First-principles data

* Nd2(HPO3)3·H2O (P21/c): DFT-r2SCAN me* (24° from a*) 4.4 m₀, effective mass of electrons along the crystallographic b axis 9.8 m₀, electron effective mass along an axis tilted 3 degrees from [101̄] 47 m₀
* K2 Pb1 S4 Th1 (P2/m): r²SCAN+rVV10 shifted to the HSE06 gap calculated absorption edge offset above Eg 1.00 eV, direct optical absorption onset E_onset at 10 μm⁻¹ 3.72 eV, direct-transition absorption coefficient α(589 nm) 0.00 per μm, photovoltaic efficiency limit of a 0.5 μm film from direct optical transitions 1.6 %
* Hf3 Mn1 Rh2 (P4/mmm): DFT-r2SCAN volume per atom 16.6 Å^3/atom
* Ga3 La3 Pd2 (P6̄2m): DFT-r2SCAN R(450 nm) 53 %, R(550 nm) 57 %, R(633 nm) 63 %, R(650 nm) 64 %
* Ba1 Li1 Nd1 S3 (Pnma): DFT-HSE06 (remark: 4f levels left out) calculated Eg 2.70 eV
* Ga4 Ni3 Rh1 Y2 (P4̄m2): DFT-r2SCAN ωp 4.56 eV, square root of the mean-square Fermi velocity 4.69 ×10⁵ m/s, electrical resistivity times electron MFP 11.8 ×10⁻¹⁶ Ω m², lowest free-carrier plasma energy 3.62 eV, max. plasma freq. 4.96 eV, resistivity scaling figure of merit ρλ for the best axis 9.66 ×10⁻¹⁶ Ω m²
* Ca1 Hf3 N4 (P6₃/mmc): DFT-r2SCAN g(EF) 0.19 per eV per atom
* Ag2 Al1 Ga1 La1 (P4/nmm): DFT-r2SCAN ΔHf -0.39 eV atom⁻¹